Calculated properties

Pt5Au3Zn4 (P2/m) by DFT-LDA → D_calc 17.40 g/cm³, density of states at the Fermi level 0.27 per eV per atom
hexagonal SrLa2Y5NiBi6S2 (P6_3mc) by r2SCAN+rVV10 → D_calc 7.41 g/cm³, E_coh 4.80 eV atom⁻¹, density of states at the Fermi level 0.21 per eV per atom
hexagonal Sc2Te2Se (P6_3/mmc) by DFT (r2SCAN) → D_calc 4.93 g/cm³, energy above the convex hull of competing phases 82 meV per atom, E_coh 4.56 eV atom⁻¹
monoclinic W3TeS5 (C2/m) by DFT (r2SCAN) → D_calc 7.49 g/cm³, energy above the convex hull of competing phases 22 meV per atom, E_coh 5.29 eV atom⁻¹
CoGeTeO6 (P42nm) by DFT (r2SCAN) → D_calc 6.33 g/cm³, energy above the convex hull of competing phases 29 meV per atom, E_coh 4.45 eV atom⁻¹, density of states at the Fermi level 0.02 per eV per atom
rhombohedral V10Si3O16 (R-3m) by DFT (r2SCAN) → D_calc 4.85 g/cm³, energy above the convex hull of competing phases 41 meV per atom, E_coh 6.14 eV atom⁻¹
monoclinic W2SiO6 (P2_1/c) by r2SCAN+U → D_calc 7.95 g/cm³, energy above the convex hull of competing phases 111 meV per atom
monoclinic NaSbO2(OH)2 (P2_1/c) by r2SCAN+rVV10 → D_calc 4.39 g/cm³, energy above the convex hull of competing phases 57 meV per atom, E_coh 3.99 eV atom⁻¹